Calculated properties

Calculations on MgCu2SiSeS3 (#8) with r2SCAN yield a Cu-projected mean phonon frequency of 115 cm^-1, a Mg-projected mean phonon frequency of 241 cm^-1, a Si-projected mean phonon frequency of 375 cm^-1, a Se-projected mean phonon frequency of 161 cm^-1 and a S-projected mean phonon frequency of 275 cm^-1. Calculations on ZrHfCa2N4 (#10) with r2SCAN yield a Ca-projected mean phonon frequency of 249 cm^-1, a Hf-projected mean phonon frequency of 141 cm^-1, a Zr-projected mean phonon frequency of 204 cm^-1 and a N-projected mean phonon frequency of 458 cm^-1. With r²SCAN+U, we obtain for La2CoFeO6 (R-3) a La-projected mean phonon frequency of 128 cm^-1, a Co-projected mean phonon frequency of 325 cm^-1, a Fe-projected mean phonon frequency of 268 cm^-1 and an O-projected mean phonon frequency of 397 cm^-1. With r²SCAN+U, we obtain for CrGa2NiO6 (#15) a ⟨ωph⟩ of 388 cm^-1, a TD derived from the average phonon frequency of 745 K, a width of the largest phonon bandgap of 0 cm^-1, a vibrational zero-point energy of 72.2 meV atom⁻¹ and an isochoric specific heat capacity (298 K) of 0.531 J g⁻¹ K⁻¹. Calculations on ZrInF5 (#14) with r2SCAN yield an In-projected mean phonon frequency of 52 cm^-1, a Zr-projected mean phonon frequency of 246 cm^-1 and a F-projected mean phonon frequency of 283 cm^-1. With r2SCAN, we obtain for SnBe2GeP4 (#82) a Be-projected mean phonon frequency of 491 cm^-1, a Sn-projected mean phonon frequency of 147 cm^-1, a Ge-projected mean phonon frequency of 199 cm^-1 and a P-projected mean phonon frequency of 308 cm^-1. With r2SCAN, we obtain for Ba9Ge4O (#87) a Ba-projected mean phonon frequency of 69 cm^-1, a Ge-projected mean phonon frequency of 103 cm^-1 and an O-projected mean phonon frequency of 222 cm^-1. With r²SCAN+rVV10, we obtain for AlPSe3S (#1) an Al-projected mean phonon frequency of 311 cm^-1, a P-projected mean phonon frequency of 380 cm^-1, a Se-projected mean phonon frequency of 141 cm^-1 and a S-projected mean phonon frequency of 247 cm^-1. Calculations on MoCaN3 (#12) with r2SCAN yield a Ca-projected mean phonon frequency of 200 cm^-1, a Mo-projected mean phonon frequency of 251 cm^-1 and a N-projected mean phonon frequency of 509 cm^-1. With r2SCAN, we obtain for niobium(IV) pyrophosphate (#4) a Nb-projected mean phonon frequency of 239 cm^-1, a P-projected mean phonon frequency of 641 cm^-1 and an O-projected mean phonon frequency of 518 cm^-1. With r2SCAN, we obtain for Au2KO4 (#88) a ⟨ωph⟩ of 313 cm^-1, a TD derived from the average phonon frequency of 601 K, a width of the largest phonon bandgap of 67 cm^-1, a vibrational zero-point energy of 58.2 meV atom⁻¹ and an isochoric specific heat capacity (298 K) of 0.280 J g⁻¹ K⁻¹. Calculations on AlCoLa3S7 (#173) with r2SCAN yield a La-projected mean phonon frequency of 105 cm^-1, a Co-projected mean phonon frequency of 127 cm^-1, an Al-projected mean phonon frequency of 339 cm^-1 and a S-projected mean phonon frequency of 227 cm^-1. With r2SCAN, we obtain for BiLa6O12 (#148) a La-projected mean phonon frequency of 122 cm^-1, a Bi-projected mean phonon frequency of 149 cm^-1 and an O-projected mean phonon frequency of 325 cm^-1. With r2SCAN, we obtain for alpha-LAH a Li-projected mean phonon frequency of 284 cm^-1, an Al-projected mean phonon frequency of 243 cm^-1 and a H-projected mean phonon frequency of 1031 cm^-1. With r2SCAN, we obtain for Sr(NH2)2 (P21/c) a Sr-projected mean phonon frequency of 123 cm^-1, a N-projected mean phonon frequency of 401 cm^-1 and a H-projected mean phonon frequency of 1531 cm^-1. Calculations on FeMn2Sr3O9 (#164) with r²SCAN+U yield a ⟨ωph⟩ of 310 cm^-1, a TD derived from the average phonon frequency of 595 K, a width of the largest phonon bandgap of 38 cm^-1, a vibrational zero-point energy of 57.6 meV atom⁻¹ and an isochoric specific heat capacity (298 K) of 0.532 J g⁻¹ K⁻¹.